First-principles data

At the r2SCAN level, NaCuAl2S4 (Pc) shows an electron density-of-states effective mass of 0.28 m₀, a hole DOS mass of 8.44 m₀, a closest approach in energy of the next band to the lowest conduction band in the vicinity of the CBM of 0.69 eV, an electron effective mass in the lightest direction of 0.24 m₀, an effective electron mass m_n* in the direction of largest mass of 0.33 m₀ and an energy separation between the CBM and the opposite-spin conduction band edge of 0.00 eV.

At the r2SCAN+rVV10 level, GeAs2O7 (P2_1/c) shows an electron density-of-states effective mass of 0.48 m₀, a hole DOS mass of 11.19 m₀, a closest approach in energy of the next band to the lowest conduction band in the vicinity of the CBM of 0.96 eV, an electron effective mass in the lightest direction of 0.43 m₀, an effective electron mass m_n* in the direction of largest mass of 0.53 m₀ and an energy separation between the CBM and the opposite-spin conduction band edge of 0.00 eV.

According to r2SCAN+rVV10, without spin-orbit coupling, at 300 K, TlSmS2 (R-3m) has an electron density-of-states effective mass of 3.29 m₀ and a hole DOS mass of 0.38 m₀.

According to r2SCAN, Li3Cu2Al5S10 (P2_1) has an electron density-of-states effective mass of 0.35 m₀, a hole DOS mass of 7.22 m₀, a closest approach in energy of the next band to the lowest conduction band in the vicinity of the CBM of 0.26 eV, an electron effective mass in the lightest direction of 0.30 m₀, an effective electron mass m_n* in the direction of largest mass of 0.47 m₀ and an energy separation between the CBM and the opposite-spin conduction band edge of 0.00 eV.

At the r2SCAN+rVV10 level, magnesium hydroxyfluoride (Mg(OH)F) (P-3m1) shows an electron density-of-states effective mass of 0.54 m₀, a hole DOS mass of 10.40 m₀, a closest approach in energy of the next band to the lowest conduction band in the vicinity of the CBM of 1.97 eV, an electron effective mass in the lightest direction of 0.50 m₀, an effective electron mass m_n* in the direction of largest mass of 0.66 m₀ and an energy separation between the CBM and the opposite-spin conduction band edge of 0.00 eV.

At the r2SCAN+rVV10 level, titanium(IV) iodate (Ti(IO3)4) (P-1) shows an electron density-of-states effective mass of 0.96 m₀, a hole DOS mass of 5.33 m₀, a closest approach in energy of the next band to the lowest conduction band in the vicinity of the CBM of 0.22 eV, an electron effective mass in the lightest direction of 0.47 m₀, an effective electron mass m_n* in the direction of largest mass of 2.12 m₀ and an energy separation between the CBM and the opposite-spin conduction band edge of 0.00 eV.

At the r2SCAN+rVV10 level, Mg11CdZn12O24 (P-3m1) shows an electron density-of-states effective mass of 0.30 m₀, a hole DOS mass of 9.34 m₀, a closest approach in energy of the next band to the lowest conduction band in the vicinity of the CBM of 1.23 eV, an electron effective mass in the lightest direction of 0.30 m₀, an effective electron mass m_n* in the direction of largest mass of 0.31 m₀ and an energy separation between the CBM and the opposite-spin conduction band edge of 0.00 eV.

At the r2SCAN level, BeAl2SiN4 (Pmn21) shows an electron density-of-states effective mass of 0.98 m₀, a hole DOS mass of 1.87 m₀, a closest approach in energy of the next band to the lowest conduction band in the vicinity of the CBM of 0.31 eV, an electron effective mass in the lightest direction of 0.48 m₀, an effective electron mass m_n* in the direction of largest mass of 0.64 m₀ and an energy separation between the CBM and the opposite-spin conduction band edge of 0.00 eV.

According to r2SCAN, without spin-orbit coupling, at 300 K, Cu3Sc2AlO6 (R-3c) has an electron density-of-states effective mass of 5.79 m₀ and a hole DOS mass of 5.44 m₀.

At the r2SCAN level, MgZnO2 (Pmmn) shows an electron density-of-states effective mass of 0.30 m₀, a hole DOS mass of 5.50 m₀, a closest approach in energy of the next band to the lowest conduction band in the vicinity of the CBM of 3.41 eV, an electron effective mass in the lightest direction of 0.30 m₀, an effective electron mass m_n* in the direction of largest mass of 0.31 m₀ and an energy separation between the CBM and the opposite-spin conduction band edge of 0.00 eV.

At the r2SCAN, without spin-orbit coupling, at 300 K level, Mg7Cd8SnSi16P32 (P2) shows an electron density-of-states effective mass of 0.43 m₀ and a hole DOS mass of 3.64 m₀.

According to r2SCAN+rVV10, without spin-orbit coupling, at 300 K, Mg2HgZnSe4 (I-42m) has an electron density-of-states effective mass of 0.16 m₀ and a hole DOS mass of 2.11 m₀.

At the r2SCAN, without spin-orbit coupling, at 300 K level, bismuth indate (BiInO3) (Pna2_1) shows an electron density-of-states effective mass of 2.13 m₀ and a hole DOS mass of 7.81 m₀.

At the r2SCAN+rVV10, without spin-orbit coupling, at 300 K level, Be3TeSe2 (Cmc2_1) shows an electron density-of-states effective mass of 0.69 m₀ and a hole DOS mass of 0.88 m₀.

At the r2SCAN level, LiCuAl2S4 (I-4) shows an electron density-of-states effective mass of 0.44 m₀, a hole DOS mass of 15.67 m₀, a closest approach in energy of the next band to the lowest conduction band in the vicinity of the CBM of 0.34 eV, an electron effective mass in the lightest direction of 0.37 m₀, an effective electron mass m_n* in the direction of largest mass of 0.67 m₀ and an energy separation between the CBM and the opposite-spin conduction band edge of 0.00 eV.

At the r2SCAN+rVV10 level, MgTiSnO2(AsO4)2 (P-1) shows an electron density-of-states effective mass of 5.60 m₀, a hole DOS mass of 17.51 m₀, a closest approach in energy of the next band to the lowest conduction band in the vicinity of the CBM of 0.00 eV, an electron effective mass in the lightest direction of 1.52 m₀, an effective electron mass m_n* in the direction of largest mass of 14.67 m₀ and an energy separation between the CBM and the opposite-spin conduction band edge of 0.00 eV.

According to r2SCAN, Cu3GaAl10O18 (C2/m) has an electron density-of-states effective mass of 0.59 m₀, a hole DOS mass of 12.86 m₀, a closest approach in energy of the next band to the lowest conduction band in the vicinity of the CBM of 0.70 eV, an electron effective mass in the lightest direction of 0.44 m₀, an effective electron mass m_n* in the direction of largest mass of 0.73 m₀ and an energy separation between the CBM and the opposite-spin conduction band edge of 0.00 eV.

According to r2SCAN+rVV10, gallium arsenate (GaAsO4) (C222_1) has an electron density-of-states effective mass of 0.44 m₀, a hole DOS mass of 5.11 m₀, a closest approach in energy of the next band to the lowest conduction band in the vicinity of the CBM of 2.63 eV, an electron effective mass in the lightest direction of 0.44 m₀, an effective electron mass m_n* in the direction of largest mass of 0.46 m₀ and an energy separation between the CBM and the opposite-spin conduction band edge of 0.00 eV.

At the r2SCAN+rVV10 level, SbO(AsO4) (Pnma) shows an electron density-of-states effective mass of 0.34 m₀, a hole DOS mass of 6.59 m₀, a closest approach in energy of the next band to the lowest conduction band in the vicinity of the CBM of 1.93 eV, an electron effective mass in the lightest direction of 0.30 m₀, an effective electron mass m_n* in the direction of largest mass of 0.41 m₀ and an energy separation between the CBM and the opposite-spin conduction band edge of 0.00 eV.

At the r2SCAN+rVV10, without spin-orbit coupling, at 300 K level, BaPbS2 (P21/c) shows an electron density-of-states effective mass of 0.56 m₀ and a hole DOS mass of 0.75 m₀.

At the r2SCAN level, Na2BeSiSe4 (C2) shows an electron density-of-states effective mass of 0.47 m₀, a hole DOS mass of 0.69 m₀, a closest approach in energy of the next band to the lowest conduction band in the vicinity of the CBM of 0.31 eV, an electron effective mass in the lightest direction of 0.46 m₀, an effective electron mass m_n* in the direction of largest mass of 0.65 m₀ and an energy separation between the CBM and the opposite-spin conduction band edge of 0.00 eV.

According to r2SCAN+U+rVV10, without spin-orbit coupling, at 300 K, CaMg5Ni2O8 (I4/mmm) has an electron density-of-states effective mass of 3.08 m₀ and a hole DOS mass of 4.26 m₀.

At the r2SCAN level, SrCa2O3 (C2/m) shows an electron density-of-states effective mass of 1.08 m₀, a hole DOS mass of 3.39 m₀, a closest approach in energy of the next band to the lowest conduction band in the vicinity of the CBM of 0.98 eV, an electron effective mass in the lightest direction of 0.53 m₀, an effective electron mass m_n* in the direction of largest mass of 0.61 m₀ and an energy separation between the CBM and the opposite-spin conduction band edge of 0.00 eV.

According to r2SCAN+rVV10, HoAlTeO6 (P312) has an electron density-of-states effective mass of 0.52 m₀, a hole DOS mass of 13.49 m₀, a closest approach in energy of the next band to the lowest conduction band in the vicinity of the CBM of 3.35 eV, an electron effective mass in the lightest direction of 0.53 m₀, an effective electron mass m_n* in the direction of largest mass of 0.57 m₀ and an energy separation between the CBM and the opposite-spin conduction band edge of 0.00 eV.

According to r2SCAN+rVV10, without spin-orbit coupling, at 300 K, orthorhombic SiS2 (Ibam) has an electron density-of-states effective mass of 1.47 m₀ and a hole DOS mass of 3.13 m₀.

According to r2SCAN+rVV10, without spin-orbit coupling, at 300 K, NaAcS2 (R-3m) has an electron density-of-states effective mass of 1.37 m₀ and a hole DOS mass of 6.81 m₀.

At the r2SCAN level, LiMgZnAlS4 (I-4) shows an electron density-of-states effective mass of 0.58 m₀, a hole DOS mass of 2.41 m₀, a closest approach in energy of the next band to the lowest conduction band in the vicinity of the CBM of 0.01 eV, an electron effective mass in the lightest direction of 0.37 m₀, an effective electron mass m_n* in the direction of largest mass of 0.51 m₀ and an energy separation between the CBM and the opposite-spin conduction band edge of 0.00 eV.

According to r2SCAN+rVV10, ilmenite-type magnesium metagermanate (R-3) has an electron density-of-states effective mass of 0.36 m₀, a hole DOS mass of 10.66 m₀, a closest approach in energy of the next band to the lowest conduction band in the vicinity of the CBM of 2.87 eV, an electron effective mass in the lightest direction of 0.35 m₀, an effective electron mass m_n* in the direction of largest mass of 0.40 m₀ and an energy separation between the CBM and the opposite-spin conduction band edge of 0.00 eV.

Measurements on SiC (α, wurtzite, P63mc) find an electron mass of 0.6 m_e. According to a calculation of effective masses (r2SCAN on HSE06's structure, without spin-orbit coupling), silicon carbide (SiC) (P6cc) has an electron density-of-states effective mass of 0.49 m₀, a hole DOS mass of 2.84 m₀, a closest approach in energy of the next band to the lowest conduction band in the vicinity of the CBM of 0.53 eV, an electron effective mass in the lightest direction of 0.27 m₀, an effective electron mass m_n* in the direction of largest mass of 0.69 m₀ and an energy separation between the CBM and the opposite-spin conduction band edge of 0.00 eV.

According to r2SCAN+rVV10, without spin-orbit coupling, at 300 K, lithium gallium selenide (LiGaSe2) (Pna2_1) has an electron density-of-states effective mass of 0.30 m₀ and a hole DOS mass of 1.09 m₀.

At the r2SCAN+rVV10, without spin-orbit coupling, at 300 K level, BeGa2Se4 (I-4) shows an electron density-of-states effective mass of 0.30 m₀ and a hole DOS mass of 1.85 m₀.

According to r2SCAN+rVV10, ScSbO4 (P2_1/c) has an electron density-of-states effective mass of 0.49 m₀, a hole DOS mass of 1.87 m₀, a closest approach in energy of the next band to the lowest conduction band in the vicinity of the CBM of 0.91 eV, an electron effective mass in the lightest direction of 0.43 m₀, an effective electron mass m_n* in the direction of largest mass of 0.61 m₀ and an energy separation between the CBM and the opposite-spin conduction band edge of 0.00 eV.